DFT results

monoclinic ZrO2 (P21/c), Cl on O's site next to Mg on Zr's site, charge 0, spin 1/2, on the O site with 3 Zr at a mean 2.09 Å, about C1 symmetry, nucleus: Cl with 1 Mg at 2.34 Å, 3 Zr at 2.49 to 3.26 Å and 1 O at 2.50 Å, part of the defect, 2.5 Å from the atom with the most spin by r2SCAN on HSE06 geometries (remark: this charge is never the stable one; the isotropic part lacks core polarization; in a test radical the isotropic part was over 25% off the all-electron value) → isotropic part of the ³⁵Cl hyperfine interaction 47.8 MHz, A_aniso(³⁵Cl) (A∥ = A_iso + 2A_aniso) 21.6 MHz
beta-Ga2O3 (C2/m), Be on Ga's site next to Cl on O's site, charge +1, spin 1/2, on the Ga site with 4 O at a mean 1.84 Å and the O site with 3 Ga at a mean 1.91 Å, about C1 symmetry, nucleus: Cl with 1 Be at 2.15 Å and 2 Ga at 2.36 to 2.40 Å, part of the defect, 2.89 Å from the atom with the most spin by r2SCAN on HSE06 geometries (remark: the isotropic part lacks core polarization; in a test radical the isotropic part was over 25% off the all-electron value) → isotropic part of the ³⁵Cl hyperfine interaction 4.10 MHz, A_aniso(³⁵Cl) (A∥ = A_iso + 2A_aniso) 5.64 MHz
4H-SiC, Al dopant on a Si site next to a Cl dopant on a C site (Al_Si–Cl_C), 4H polytype, charge +1, spin 1/2, on the hexagonal site of C and the hexagonal site of Si, about Cs symmetry, nucleus: Cl with 3 Si at 2.24 to 2.48 Å and 1 Al at 2.30 Å, part of the defect, 2.48 Å from the atom with the most spin by PBEsol on HSE06 geometries (remark: the isotropic part lacks core polarization; in a test radical the isotropic part was over 25% off the all-electron value) → isotropic part of the ³⁵Cl hyperfine interaction 78.0 MHz, A_aniso(³⁵Cl) (A∥ = A_iso + 2A_aniso) 1.90 MHz
alpha-Al2O3 (R-3c), Ca on Al's site next to Cl on O's site, charge +2, spin 1, about C1 symmetry, nucleus: Cl with 3 Al at 2.14 to 2.25 Å and 1 Ca at 2.50 Å, part of the defect, 6.03 Å from the atom with the most spin by DD-PBE0 on HSE06 geometries (remark: the isotropic part lacks core polarization) → isotropic part of the ³⁵Cl hyperfine interaction 0.72 MHz, A_aniso(³⁵Cl) (A∥ = A_iso + 2A_aniso) 0.74 MHz
diamond cubic Si (Fd-3m), Cl on Si's site, charge 0, spin 1/2, about C1 symmetry, nucleus: Cl with 1 Si at 2.15 Å, part of the defect, 3.02 Å from the atom with the most spin by PBEsol on HSE06 geometries (remark: may be spin-contaminated; the isotropic part lacks core polarization; in a test radical the isotropic part was over 25% off the all-electron value) → isotropic part of the ³⁵Cl hyperfine interaction 7.39 MHz, A_aniso(³⁵Cl) (A∥ = A_iso + 2A_aniso) 3.02 MHz